Calculations on LaIr2Ga2 (space group I4/mmm, no. 139) with MACE-MPA-0 (machine-learned potential) yield a formation energy of -0.73 eV per atom.
With mBEEF, we obtain for Ti3Rh2CoAl3 (space group P-62m, no. 189) a formation energy of -0.79 eV per atom.
With BEEF-vdW, we obtain for MgHfPd (space group P4/nmm, no. 129) a formation energy of -0.52 eV per atom.
Calculations on Li3Lu3ZnAg2 (space group P-6, no. 174) with DFT-r2SCAN yield a formation energy of -0.17 eV per atom.